{"compound": "C10H10BrClN2OS", "space_group": "P-1", "method": "r²SCAN+rVV10", "shortest C–Cl distance [Å]": 1.81, "shortest C–Br distance [Å]": 1.90}
{"compound": "AlHBr4", "space_group": "C2/c", "method": "r²SCAN+rVV10", "shortest H–Br distance [Å]": 1.71, "shortest Al–Br distance [Å]": 2.47}
{"compound": "YCeH2Cl4", "space_group": "P-6m2", "method": "r²SCAN+rVV10", "shortest Ce–H distance [Å]": 2.22, "shortest Y–H distance [Å]": 2.22, "shortest Y–Cl distance [Å]": 2.81, "shortest Ce–Cl distance [Å]": 2.87}
{"compound": "RhCoCuS4", "space_group": "P4122", "method": "r²SCAN", "shortest Co–S distance [Å]": 2.25, "shortest Cu–S distance [Å]": 2.26, "shortest Rh–S distance [Å]": 2.34}
{"compound": "Co2Mg2P", "space_group": "P4/mbm", "method": "r²SCAN", "shortest Co–P distance [Å]": 2.21, "shortest Mg–Co distance [Å]": 2.59}
{"compound": "C18H34MnN4O14", "space_group": "P-1", "method": "r²SCAN+rVV10", "shortest H–O distance [Å]": 0.98, "shortest N–H distance [Å]": 1.02, "shortest H–C distance [Å]": 1.08, "shortest C–O distance [Å]": 1.26, "shortest N–C distance [Å]": 1.33, "shortest C–C distance [Å]": 1.36}
{"compound": "Pt6Y2Si", "space_group": "C2/m", "method": "r²SCAN", "shortest Pt–Si distance [Å]": 2.39, "shortest Y–Pt distance [Å]": 2.94}
{"compound": "SrPt8P2", "space_group": "C2/m", "method": "r²SCAN", "shortest Pt–P distance [Å]": 2.26, "shortest Sr–Pt distance [Å]": 3.16}
{"compound": "Ga3CuIr", "space_group": "C2/m", "method": "r²SCAN", "shortest Ir–Ga distance [Å]": 2.47, "shortest Cu–Ga distance [Å]": 2.50}
{"compound": "C16H15NO5S", "space_group": "P-1", "method": "r²SCAN+rVV10", "shortest H–N distance [Å]": 1.03, "shortest C–H distance [Å]": 1.08, "shortest C–O distance [Å]": 1.22, "shortest C–C distance [Å]": 1.38, "shortest C–N distance [Å]": 1.40, "shortest O–S distance [Å]": 1.44}
{"compound": "Pd3NiZr3As4", "space_group": "Pm", "method": "r²SCAN", "shortest Ni–As distance [Å]": 2.41, "shortest Pd–As distance [Å]": 2.46, "shortest Zr–As distance [Å]": 2.64}
{"compound": "Ba2Pd2Ag", "space_group": "C2/c", "method": "r²SCAN", "shortest Pd–Ag distance [Å]": 2.83, "shortest Ba–Pd distance [Å]": 3.18}
{"compound": "Ti4GeSi3", "space_group": "P21/m", "method": "r²SCAN", "shortest Si–Si distance [Å]": 2.39, "shortest Ge–Si distance [Å]": 2.47, "shortest Ti–Si distance [Å]": 2.55, "shortest Ti–Ge distance [Å]": 2.57}
{"compound": "CrFr4Te4", "space_group": "I-42m", "method": "r²SCAN+rVV10", "shortest Cr–Te distance [Å]": 2.56, "shortest Fr–Te distance [Å]": 3.90}
{"compound": "In2YLa8", "space_group": "Immm", "method": "r²SCAN", "shortest La–La distance [Å]": 3.08, "shortest La–In distance [Å]": 3.37, "shortest La–Y distance [Å]": 3.57}
{"compound": "AmScCsSe5", "space_group": "Cmcm", "method": "r²SCAN+rVV10", "shortest Se–Se distance [Å]": 2.33, "shortest Sc–Se distance [Å]": 2.68, "shortest Am–Se distance [Å]": 2.89, "shortest Cs–Se distance [Å]": 3.60}
{"compound": "Rh5DySi3", "space_group": "P63/m", "method": "r²SCAN", "shortest Rh–Si distance [Å]": 2.31, "shortest Dy–Si distance [Å]": 3.04}
{"compound": "C26H22MnN12", "space_group": "P-1", "method": "r²SCAN+rVV10", "shortest C–H distance [Å]": 1.08, "shortest N–N distance [Å]": 1.17, "shortest C–N distance [Å]": 1.32, "shortest C–C distance [Å]": 1.38, "shortest Mn–N distance [Å]": 2.18}
{"compound": "PtRuCoV", "space_group": "Pmmm", "method": "r²SCAN", "shortest Co–Pt distance [Å]": 2.63, "shortest V–Ru distance [Å]": 2.63}
{"compound": "Au2Pd3V", "space_group": "Cmmm", "method": "r²SCAN", "shortest V–Pd distance [Å]": 2.67, "shortest Pd–Au distance [Å]": 2.72, "shortest Au–Au distance [Å]": 2.81}
{"compound": "InAu3Pd7", "space_group": "P1", "method": "r²SCAN", "shortest Pd–Au distance [Å]": 2.78, "shortest Pd–In distance [Å]": 2.79}
{"compound": "MnFrBr3", "space_group": "P63/mmc", "method": "r²SCAN+U+rVV10", "shortest Mn–Br distance [Å]": 2.69, "shortest Fr–Br distance [Å]": 3.82}
{"compound": "Ga2HgSe2S2", "space_group": "C2", "method": "r²SCAN+rVV10", "shortest Ga–S distance [Å]": 2.28, "shortest Ga–Se distance [Å]": 2.41, "shortest Hg–S distance [Å]": 2.57}
{"compound": "RhCrZr2", "space_group": "P4/mmm", "method": "r²SCAN", "shortest Zr–Rh distance [Å]": 2.83, "shortest Zr–Cr distance [Å]": 2.84}